According to PBEsol+SOC, tetragonal IrPtRu₂Ni₄Si₄ [I4mm] has a density of states within about 0.4 eV of the Fermi level of 0.833 states/eV per atom, a largest spin moment on one atom of 0.202 μB and a largest orbital moment on one atom, in size of 0.010 μB.

At the TM level, WPt [Pmma] shows a density of states within about 0.4 eV of the Fermi level of 0.603 states/eV per atom.

According to LAK, hexagonal NbAu₂ [P6/mmm] has a density of states within about 0.4 eV of the Fermi level of 0.324 states/eV per atom.

According to HSE, monoclinic V₂MoRuN₂ [C2] has a density of states within about 0.4 eV of the Fermi level of 0.361 states/eV per atom.

At the GGA-PBEsol level, triclinic NbWMo₄ [P-1] shows a density of states within about 0.4 eV of the Fermi level of 0.528 states/eV per atom.

According to r²SCAN, Zr2Cu4SiGe3 [Amm2] has a density of states within about 0.4 eV of the Fermi level of 0.287 states/eV per atom, a highest zone-centre vibration of the computed cell of 437.4 cm⁻¹ and an energy of mixing from ZrCu2Si2 and ZrCu2Ge2 in the I4/mmm structure of 1.827 meV/atom.

At the DFT-LDA level, tetragonal Au₂MnGeSe₄ [I-42m] shows a density of states within about 0.4 eV of the Fermi level of 0.275 states/eV per atom, a spin polarisation near the Fermi level of 13.37 % and a largest spin moment on one atom of 3.977 μB.

At the AM05 level, rhombohedral PdIn [R-3m] shows a density of states within about 0.4 eV of the Fermi level of 0.345 states/eV per atom.